{"compound": "originally bare (0001) face of alpha-Al2O3 after uptake of 5.1 HBr molecules per square nanometer", "system": "reaction HBr(g) → HBr(surface, split or whole), 1.37 nm² surface cell", "method": "rev-vdW-DF2//r2SCAN+rVV10", "remark": "not checked against measurements", "average reaction energy from zero to this coverage [eV]": -1.94, "average reaction energy from 2.9 per nm² to this coverage [eV]": -1.83}
{"compound": "α-PbO2-type TiO2 supercell of 8 formula units with 1 Ti replaced by La and another 1 by V", "system": "fully optimized lattice, most stable atomic arrangement found", "method": "GGA-PBEsol", "remark": "the same calculation in r2SCAN+rVV10 missed its lab check; the rutile cell is partly reconstructed; the α-PbO2-type cell is partly reconstructed; these methods wrongly put other TiO2 phases below rutile; the α-PbO2-type cell's phonons weren't tested", "energy relative to rutile [meV per formula unit]": -26.9}
{"compound": "hexagonal GaN", "system": "N(i)-Al(Ga) associate, charge 0, spin 1/2, about C1 symmetry, nucleus: N with 1 N at 1.36 Å, 1 Al at 1.85 Å and 1 Ga at 1.86 Å, part of the defect and with the most spin", "method": "HSE06 hybrid DFT", "isotropic hyperfine parameter A_iso of ¹⁴N [MHz]": 22.9, "¹⁴N dipolar HFCC A_dip (A∥ = A_iso + 2A_dip) [MHz]": 30.0, "¹⁴N quadrupole coupling constant e²qQ/h [MHz]": -4.20, "EFG asymmetry parameter η": 0.23, "net spin within the atom's Voronoi cell [electrons]": 0.570, "s-projected spin magnetization within the atom's PAW sphere [electrons]": 0.015}
{"compound": "AlBr2I/γ-TiAl(110) (Al-terminated)", "method": "rev-vdW-DF2", "shortest adsorbate-to-substrate Al–Ti bond distance [Å]": 2.67, "d_min(Al_ads-Al_surf) [Å]": 2.79, "shortest adsorbate-to-substrate Br–Al bond distance [Å]": 2.54, "shortest adsorbate-to-substrate I–Al bond distance [Å]": 2.94, "longest intra-adsorbate Al-Br bond length [Å]": 2.58, "internal Al-I bond length of the adsorbate [Å]": 2.69}